DFT results

According to DFT (r2SCAN), diffusion of interstitial nitrogen in zinc-blende ZnS (path: the lowest for long-range travel, charge -1) (remark: a rival form or path lies close; not checked against measurements) has a migration barrier at a hydrostatic volumetric strain of -1.5% of 1.504 eV, a migration barrier at a hydrostatic volumetric strain of +1.5% of 1.490 eV, a diffusion barrier with -2% equibiaxial strain applied in the (001) plane (most favourable orientation) of 1.586 eV, a diffusion barrier with +2% equibiaxial strain applied in the (001) plane (most favourable orientation) of 1.426 eV, an E_m under [110] uniaxial stress at -1% strain (most favourable orientation) of 1.510 eV and an E_m under [110] uniaxial stress at +1% strain (most favourable orientation) of 1.473 eV.